When holes in RbBrF6 (space group R-3m, rhombohedral) is calculated with r2SCAN+SOC (remark: The holes are so heavy that they may hop rather than move in bands, which the calculation assumes), the maximum power factor per unit relaxation time (PF/τ) at 300 K is 14 ×10¹⁰ W/(m K² s), the maximum power factor per unit relaxation time (PF/τ) at 600 K is 15 ×10¹⁰ W/(m K² s) and the maximum power factor per unit relaxation time (PF/τ) at 900 K is 13 ×10¹⁰ W/(m K² s). When n-type carriers in Ca2WO5 (calcium tungsten oxide) (space group C2, monoclinic) is calculated with HSE06+SOC, the maximum power factor per unit relaxation time (PF/τ) at 300 K is 8.0 ×10¹⁰ W/(m K² s), the maximum power factor per unit relaxation time (PF/τ) at 600 K is 14 ×10¹⁰ W/(m K² s) and the maximum power factor per unit relaxation time (PF/τ) at 900 K is 15 ×10¹⁰ W/(m K² s). We ran r2SCAN+SOC on electrons in Mg2HgCdSe4 (space group I-42m) and found that its maximum power factor per unit relaxation time (PF/τ) at 300 K is 1.6 ×10¹⁰ W/(m K² s), its maximum power factor per unit relaxation time (PF/τ) at 600 K is 4.2 ×10¹⁰ W/(m K² s) and its maximum power factor per unit relaxation time (PF/τ) at 900 K is 7.6 ×10¹⁰ W/(m K² s). We ran HSE06+SOC on holes in Ag2SiF6 (space group C2/m, monoclinic) (remark: The holes are so heavy that they may hop rather than move in bands, which the calculation assumes) and found that its maximum power factor per unit relaxation time (PF/τ) at 300 K is 9.0 ×10¹⁰ W/(m K² s), its maximum power factor per unit relaxation time (PF/τ) at 600 K is 9.1 ×10¹⁰ W/(m K² s) and its maximum power factor per unit relaxation time (PF/τ) at 900 K is 8.1 ×10¹⁰ W/(m K² s). We ran HSE06+SOC on holes in AgZnInSe3 (silver zinc indium selenide) (space group Cm, monoclinic) and found that its maximum power factor per unit relaxation time (PF/τ) at 300 K is 12 ×10¹⁰ W/(m K² s), its maximum power factor per unit relaxation time (PF/τ) at 600 K is 22 ×10¹⁰ W/(m K² s) and its maximum power factor per unit relaxation time (PF/τ) at 900 K is 31 ×10¹⁰ W/(m K² s). When holes in spinel Li2ZnCl4 is calculated with HSE06+SOC, the maximum power factor per unit relaxation time (PF/τ) at 300 K is 23 ×10¹⁰ W/(m K² s), the maximum power factor per unit relaxation time (PF/τ) at 600 K is 39 ×10¹⁰ W/(m K² s) and the maximum power factor per unit relaxation time (PF/τ) at 900 K is 47 ×10¹⁰ W/(m K² s). We ran HSE06+SOC on holes in KAsO2 (space group Pbcm, orthorhombic) (remark: The holes are so heavy that they may hop rather than move in bands, which the calculation assumes) and found that its maximum power factor per unit relaxation time (PF/τ) at 300 K is 15 ×10¹⁰ W/(m K² s), its maximum power factor per unit relaxation time (PF/τ) at 600 K is 20 ×10¹⁰ W/(m K² s) and its maximum power factor per unit relaxation time (PF/τ) at 900 K is 20 ×10¹⁰ W/(m K² s). We ran HSE06+SOC on holes in elpasolite Rb2NaYF6 (space group Fm-3m) (remark: The holes are so heavy that they may hop rather than move in bands, which the calculation assumes) and found that its maximum power factor per unit relaxation time (PF/τ) at 300 K is 27 ×10¹⁰ W/(m K² s), its maximum power factor per unit relaxation time (PF/τ) at 600 K is 29 ×10¹⁰ W/(m K² s) and its maximum power factor per unit relaxation time (PF/τ) at 900 K is 26 ×10¹⁰ W/(m K² s).